DFT results

crystal  symmetry  system  theory  remark  result
C2H4 on β-Si3N4(0001) with 6.0 F and 6.0 NH per nm²  -  coverage 0.67 per nm², intact  ωB97M-V//r2SCAN+rVV10  not checked against measurements  Ead (negative values indicate attraction to the surface) -0.28 eV
oxygen vacancy (V_O) close to the interface between amorphous ZrO2 and amorphous Al2O3  -  1.1 Å into the amorphous Al2O3 from interface 2, at a site bonded to 2 Al + 1 Zr  r2SCAN  one site in one model; a metastable level in HSE06; a lower structure may be missing; the same calculation in HSE06 missed its lab check  E(+2/+1) − EV, with EV of amorphous ZrO2 3.42 eV
breakdown of Al(CH3)3Cl already adsorbed on molybdenum (111) into Al(CH3)2Cl* and CH3*  -  -  RPBE//rev-vdW-DF2  this method puts whole depositions too far uphill  surface reaction energy ΔE, each adsorbate in its own cell -1.37 eV
isolated neutral Mg–Au diatomic system  -  lowest electronic state found, spin-unrestricted  scalar-relativistic Hartree-Fock  unlike r2SCAN's  net number of unpaired electrons at 0.25 Å 3; net number of unpaired electrons at 0.4 Å 3
one Br atom on free-standing monolayer h-BN with a divacancy  -  -  RPBE-D3(0) on r2SCAN+rVV10 geometries  barely checked against measurements  atomic binding energy at the strongest binding site (free-atom reference, exothermic positive) 3.01 eV; energy relative to ½ Br2 (at its deepest site) -1.90 eV; energy relative to an adatom on the pristine sheet (at its deepest site) -2.53 eV
bare Mo(110) vs. AlN(0001) with θ(NH2) = 0.75 and θ(NH3) = 0.25 per top Al atom  -  initial uptake of MoCl5 with no inhibitor, precursor at 10 Pa  transition-state theory on rev-vdW-DF2//r2SCAN+rVV10 (no better than guessing on published processes)  this method missed its lab check on sticking probabilities; first steps on ideal surfaces, not a film's selectivity; this approach missed its lab check on selectivity; uptake on AlN may be too low; uptake on Mo(110) may be too high  log10 of the ratio of the uptake rate on Mo(110) to that on AlN at 250 °C 4.6; log10 of the ratio of the uptake rate on Mo(110) to that on AlN at 400 °C 4.7; log10 of the ratio of the uptake rate on Mo(110) to that on AlN at 550 °C 4.7
aqueous-phase conversion of [Cu(H3SiO4)(H2O)5]⁺ to [Cu(H3SiO4)(OH)(H2O)3] with release of H2O and H⁺  -  ligand, in any protonation state: silicate  r2SCAN-D4/SMD//B3LYP-D4 with no outer waters and a literature proton hydration energy  the same calculation in ωB97M-V/SMD missed its lab check; the method's mean absolute error on like measurements is 4.0 log units  ionisation constant pKa at 25 °C 5.3
4H-silicon carbide  P6_3mc  W_Si, on the quasi-cubic site of Si, net spin 0 μB at charge +2 and 1 μB at charge +1  HSE06  such values missed their lab check  luminescence band width at 0 K for capture of an electron by the defect with charge +2 0.38 eV; full width at half maximum of the emission band at 0 K for hole capture at charge +1 0.39 eV